According to B3LYP-D4/C-PCM, the Zr(OH)₃-OZr(OH)₃ cluster model of ZrO₂ in the second intermediate state of zirconium–oxygen bond scission by HF₂⁻ in water (no further explicit waters, etchant at 1 mol/L, a path on which the metal first binds the new group; at this point: with the bond whole and a new group other than water on the metal) has a Zr–O distance to the leaving group of 1.971 angstrom.
At the B3LYP-D4/C-PCM level, the transition state in the aqueous cleavage of the Zr-O bond of Zr(OH)F2-OZr(OH)3 (a cluster model of ZrO2) by acid hydrolysis with H3O⁺ (3 further explicit waters, etchant at 1 mol/L, hydrolysis; at this point: Zr-O breaks) shows a Zr–O distance to the leaving group of 3.137 angstrom and an absolute value of the imaginary frequency of 91 cm⁻¹.
At the B3LYP-D4/C-PCM level, the first transition state in the aqueous cleavage of the Zr-O bond of Zr(OH)3-OZr(OH)3 (a cluster model of ZrO2) by H3PO4 (1 further explicit water, etchant at 1 mol/L, a path on which the metal first binds the new group; at this point: Zr-O forms) shows a Zr–O distance to the leaving group of 1.970 angstrom, an absolute value of the imaginary frequency of 91 cm⁻¹, a r(Zr–O, forming) of 3.213 angstrom and an entering group–reaction centre–leaving group angle of 83 deg.